Computed values

the reaction CoH(PF3)3* → Co(PF3)3* + H* on Co/Si-terminated CoSi2(110) by r2SCAN+rVV10//rev-vdW-DF2 (remark: the same calculation in rev-vdW-DF2 missed its lab check) → intrinsic activation energy of the surface step, from the adsorbed reactant 0.29 eV
MoO2Cl2(ads) → MoOCl2(ads) + O(ads) on Mo(321) at an Al precoverage of 5.4 nm⁻², simulation cell of 1.11 nm² in the surface plane by RPBE//rev-vdW-DF2 (remark: it may split as it lands) → intrinsic activation energy of the surface step, from the adsorbed reactant 0.35 eV
the reaction IrCl3* → IrCl2* + Cl* on Ir(111) precovered with 7.8 CO per nm², 1.03 nm² cell by rev-vdW-DF2 (remark: this method missed its lab check on clean surfaces' barriers; the layer rearranges into a higher form than its reference, and a lower one may exist) → intrinsic activation energy of the surface step, from the adsorbed reactant 0.50 eV, transition-state energy referenced to the vapor-phase reactant -2.89 eV, ΔΔE_TS (covered − clean, each vs. gas phase) 1.44 eV
the reaction SiHCl3* → SiCl3* + H* on Si-terminated tetragonal MoSi2(112) precovered with 6.5 Br per nm², 1.24 nm² cell by optB88-vdW//rev-vdW-DF2 (remark: the same calculation in rev-vdW-DF2 missed its lab check on clean surfaces' barriers; the surface itself rearranges; the layer rearranges into a lower form than its reference; the layer has a lower arrangement that the search missed; counts from the reactant's rearranged layer; the top may be too high, as its layer is in a higher form than the reactant's) → intrinsic activation energy of the surface step, from the adsorbed reactant 1.65 eV
reaction Rh(cod)(Cp)* → Rh(cyclo[CCHCHCHCH])(cod)* + H* on Rh(211) precovered with 11.2 H per nm², 1.78 nm² cell, cod: 1,5-cyclooctadiene by optB88-vdW//rev-vdW-DF2 (remark: the same calculation in rev-vdW-DF2 missed its lab check on clean surfaces' barriers; an adsorbate's ring lies on the surface, and has nearly left its metal) → intrinsic activation energy of the surface step, from the adsorbed reactant 1.52 eV
the reaction H2O* → OH* + H* on Ru/Si-terminated CsCl-type RuSi(110) precovered with 13.4 O per nm², 0.97 nm² cell by rev-vdW-DF2 (remark: this method missed its lab check on clean surfaces' barriers; the surface itself rearranges; the layer has a lower arrangement that the search missed; the layer rearranges into a higher form than its reference, and a lower one may exist; may include a further rebuilding of the surface) → intrinsic activation energy of the surface step, from the adsorbed reactant 1.14 eV
reaction Al(EtCp)(CH3)* → Al(EtCp)* + CH3* on Al-terminated NiAl(100) by optB88-vdW//rev-vdW-DF2 (remark: the same calculation in rev-vdW-DF2 missed its lab check; an adsorbate's ring lies on the surface, and has nearly left its metal) → intrinsic activation energy of the surface step, from the adsorbed reactant 0.77 eV
*CH3CH(CH3)OH → *CH3CH(CH2)OH + *H on CH2CHCH2*-precovered Ru(0001), 2.9 CH2CHCH2* nm⁻², simulation cell of 1.02 nm² in the surface plane by rev-vdW-DF2 (remark: this method missed its lab check on clean surfaces' barriers) → intrinsic activation energy of the surface step, from the adsorbed reactant 0.82 eV
reaction Si2H6* → 2 SiH3* on Ni/Si-terminated NiSi(111) precovered with 6.9 Cl per nm², simulation cell of 1.16 nm² in the surface plane by RPBE//rev-vdW-DF2 (remark: the surface itself rearranges; the layer rearranges into a higher form than its reference, and a lower one may exist; only an estimate, as no saddle converged; the reactant is unbound in this method, so this means little) → intrinsic activation energy of the surface step, from the adsorbed reactant 1.65 eV
IrCl(CO)3_ads → IrCl(CO)2_ads + CO_ads on the Al/Ir-terminated (110) face of IrAl (areal density of preadsorbed Ir = 15.6 nm⁻²), simulation cell of 1.02 nm² in the surface plane by r2SCAN+rVV10//rev-vdW-DF2 (remark: the same calculation in rev-vdW-DF2 missed its lab check on clean surfaces' barriers; it may split as it lands; the barrier may be far too high, as the path may not begin at the reactant's lowest pose) → intrinsic activation energy of the surface step, from the adsorbed reactant 0.77 eV
the reaction Rh(CH2CHCH2)* → Rh* + CH2CHCH2* on Al/Rh-terminated RhAl(110) precovered with 3.0 I per nm², 1.01 nm² cell by RPBE//rev-vdW-DF2 (remark: DFT didn't follow the whole path) → intrinsic activation energy of the surface step, from the adsorbed reactant 1.36 eV, Ea of the reverse step, with the products adsorbed apart as the reference 1.09 eV, ΔΔE_TS (covered − clean, each vs. gas phase) -0.07 eV
the reaction RuH2(PF3)4* → RuH2(PF3)3* + PF3* on Al-terminated RuAl(100) precovered with 13.6 H per nm², 1.61 nm² cell by r2SCAN+rVV10//rev-vdW-DF2 (remark: the same calculation in rev-vdW-DF2 missed its lab check on clean surfaces' barriers; an adsorbed state may be short-lived; it may split as it lands; only an estimate, as no saddle converged) → intrinsic activation energy of the surface step, from the adsorbed reactant 0.78 eV
AlBr2–H bond-breaking step AlHBr2* → AlBr2* + H* on Al-terminated D023-ZrAl3(110) by RPBE//rev-vdW-DF2 → intrinsic activation energy of the surface step, from the adsorbed reactant 0.30 eV, transition-state energy referenced to the vapor-phase reactant -1.33 eV
CH2C* → CHC* + H* on Si/Ti-terminated Ti5Si3(0001) by optB88-vdW//rev-vdW-DF2 (remark: the same calculation in rev-vdW-DF2 missed its lab check; the program warned about an electronic state; an adsorbed atom has sunk below the surface) → intrinsic activation energy of the surface step, from the adsorbed reactant 0.48 eV
reaction Al(iPr-amd)(CH3)* → Al(CH3)* + iPr-amd* on Co(0001), iPr-amd: N,N'-diisopropylacetamidinate by r2SCAN+rVV10//rev-vdW-DF2 (remark: the same calculation in rev-vdW-DF2 missed its lab check) → intrinsic activation energy of the surface step, from the adsorbed reactant 0.63 eV
the reaction Al(CH2CHCH2)(C2H5)2* → Al(C2H5)2* + CH2CHCH2* on Al-terminated Ni2Al3(10-11) by r2SCAN+rVV10//rev-vdW-DF2 (remark: the same calculation in rev-vdW-DF2 missed its lab check) → intrinsic activation energy of the surface step, from the adsorbed reactant 0.14 eV, transition-state energy referenced to the vapor-phase reactant -2.33 eV
the reaction N2* → 2 N* on Si-terminated NbSi2(10-12) precovered with 15.6 Si per nm², 1.53 nm² cell by rev-vdW-DF2 (remark: this method missed its lab check on clean surfaces' barriers; the surface itself rearranges; the layer rearranges into a lower form than its reference; an adsorbed state may be short-lived; the layer has a lower arrangement that the search missed; the barrier may be far too high, as the path may not begin at the reactant's lowest pose; the layer is metastable) → intrinsic activation energy of the surface step, from the adsorbed reactant 1.42 eV
Al(N(CH3)2)3* → Al(N(CH3)2)2* + N(CH3)2* on the mixed Al/Sc-terminated (111) surface of Al3Sc with 5.4 I/nm² preadsorbed, simulation cell of 2.03 nm² in the surface plane by rev-vdW-DF2 (remark: this method missed its lab check on clean surfaces' barriers; the surface itself rearranges) → intrinsic activation energy of the surface step, from the adsorbed reactant 1.05 eV
reaction Ti(N(CH3)2)3Cp(NH)* → Ti(HN(CH3)2)(N(CH3)2)2CpN* on N/Ti-terminated TiN(100) by optB88-vdW//rev-vdW-DF2 (remark: the same calculation in rev-vdW-DF2 missed its lab check; only an estimate, as no saddle converged; further bonds break past the saddle) → intrinsic activation energy of the surface step, from the adsorbed reactant 1.12 eV
reaction H2* → 2 H* on Al-terminated Al3Ti(110) precovered with 8.6 I per nm², simulation cell of 1.4 nm² in the surface plane by optB88-vdW//rev-vdW-DF2 (remark: the same calculation in rev-vdW-DF2 missed its lab check on clean surfaces' barriers; the surface itself rearranges; the layer rearranges into a lower form than its reference; the layer has a lower arrangement that the search missed; counts from the reactant's rearranged layer; the top may be too high, as its layer is in a higher form than the reactant's; the search may have missed a lower arrangement of the layer; may include a further rebuilding of the surface; a lower path may have been missed; DFT didn't follow the whole path) → intrinsic activation energy of the surface step, from the adsorbed reactant 1.41 eV
CH3C(CH2)NH2* → CH3C(CH)NH2* + H* on Pt(111) by r2SCAN+rVV10//rev-vdW-DF2 (remark: the same calculation in rev-vdW-DF2 missed its lab check) → intrinsic activation energy of the surface step, from the adsorbed reactant 0.84 eV, transition-state energy referenced to the vapor-phase reactant -1.59 eV
reaction cyclo[CH(SiH2)CHCHCHCH]* → (Cp)* + SiH2* on Si-terminated Mo5Si3(110) by rev-vdW-DF2 (remark: this method missed its lab check) → intrinsic activation energy of the surface step, from the adsorbed reactant 0.99 eV
reaction Hf(NH2)CpCl* → HfCp(NH)Cl* + H* on Hf/N-terminated HfN(100) by r2SCAN+rVV10//rev-vdW-DF2 (remark: the same calculation in rev-vdW-DF2 missed its lab check; the barrier may be too low, as DFT didn't follow the whole path) → intrinsic activation energy of the surface step, from the adsorbed reactant 0.97 eV
the reaction W(CH3)6* → W(CH3)5* + CH3* on Si-terminated tetragonal WSi2(112) precovered with 3.2 N(CH3)2 per nm², 1.24 nm² cell by optB88-vdW//rev-vdW-DF2 (remark: the same calculation in rev-vdW-DF2 missed its lab check on clean surfaces' barriers) → intrinsic activation energy of the surface step, from the adsorbed reactant 0.41 eV, transition-state energy referenced to the vapor-phase reactant -0.42 eV, ΔΔE_TS (covered − clean, each vs. gas phase) 0.14 eV
reaction TiCpCl3* → TiCl3* + (Cp)* on Si-terminated C54-TiSi2(111) precovered with 3.3 (Cp) per nm², simulation cell of 1.82 nm² in the surface plane by r2SCAN+rVV10//rev-vdW-DF2 (remark: the same calculation in rev-vdW-DF2 missed its lab check on clean surfaces' barriers; only an estimate, as no saddle converged) → intrinsic activation energy of the surface step, from the adsorbed reactant 2.72 eV, transition-state energy referenced to the vapor-phase reactant 2.05 eV
reaction Si3H8* → SiH3SiH2* + SiH3* on Si-terminated IrSi(011) (axes b < a < c) precovered with 5.1 F per nm², simulation cell of 1.57 nm² in the surface plane by RPBE//rev-vdW-DF2 (remark: an adsorbed state may be short-lived; it may split as it lands; the surface itself rearranges; only an estimate, as no saddle converged; further bonds break past the saddle; the reactant is unbound in this method, so this means little) → intrinsic activation energy of the surface step, from the adsorbed reactant 0.55 eV
the reaction Si3H8* → SiH3SiH2SiH2* + H* on Si-terminated PtSi(011) (axes b < a < c) precovered with 6.3 Cl per nm², 1.58 nm² cell by rev-vdW-DF2 (remark: this method missed its lab check on clean surfaces' barriers; the surface itself rearranges) → intrinsic activation energy of the surface step, from the adsorbed reactant 0.83 eV, Ea of the reverse step, with the products adsorbed apart as the reference 0.68 eV, transition-state energy referenced to the vapor-phase reactant 0.47 eV
MoO2Br2* → MoO2Br* + Br* on O-precovered, Si-terminated Mo3Si(110) (11.8 O/nm²), simulation cell of 1.35 nm² in the surface plane by rev-vdW-DF2 (remark: this method missed its lab check on clean surfaces' barriers; the surface itself rearranges; the layer rearranges into a higher form than its reference, and a lower one may exist; the layer has a lower arrangement that the search missed; the saddle has no imaginary mode on a rigid slab) → intrinsic activation energy of the surface step, from the adsorbed reactant 0.35 eV
reaction Al(acac)(CH3)2* → Al(CH3)2* + acac* on Al/Cu-terminated θ-CuAl2(101), acac: acetylacetonate by rev-vdW-DF2 (remark: this method missed its lab check; the barrier may be far too high, as the path may not begin at the reactant's lowest pose; DFT didn't follow the whole path) → intrinsic activation energy of the surface step, from the adsorbed reactant 0.75 eV, transition-state energy referenced to the vapor-phase reactant -0.42 eV
CH2C(CH)O* → CH2C(C)O* + H* step on a η2-CuAl(001) slab with Al/Cu termination, Miller indices referred to axes b < c < a by r2SCAN+rVV10//rev-vdW-DF2 (remark: the same calculation in rev-vdW-DF2 missed its lab check) → intrinsic activation energy of the surface step, from the adsorbed reactant 1.44 eV